Calculations on a Zn atom (neighbours O at 1.90, 1.95, 2.02 and 2.08 Å; nearest metal Zn at 2.99 Å; 4.97 Å from the defect) at an O vacancy (charge +1; the missing O was bonded to 2 Ga and 2 Zn; nearest metals Ga at 1.7 Å, Zn at 2.4 Å, Zn at 2.7 Å, Ga at 2.9 Å and Zn at 3.3 Å) in a-Ga-Zn-O (cation ratio Ga:Zn = 1:2) with r2SCAN meta-GGA (remark: a learned potential made the glass; it may ionize in a larger cell; this form is never the stable one in HSE06) yield a site-projected s spin magnetisation (PAW sphere) of 0.001 electrons, a p-electron spin moment of the atom within its PAW sphere of 0.001 electrons and an on-site d spin population (PAW sphere) of 0.001 electrons.
Calculations on O vacancy in the vicinity of the a-In₃GaZn₂O₈/a-HfO₂ interface (6.6 Å into the amorphous In3GaZn2O8 from interface 2, at a site bonded to 1 Ga + 1 In + 1 Zn) with TASK (remark: one site in one model; the glass itself may hold the carrier; the defect moves or rebonds away from this site; a nearby site is lower; a lower state of another sort isn't counted; not converged with the cell's size; a lower structure may be missing; the same calculation in HSE06 missed its lab check) yield a trap energy ET − EV for the +2/0 transition, with respect to the a-In₃GaZn₂O₈ valence band of 0.86 eV.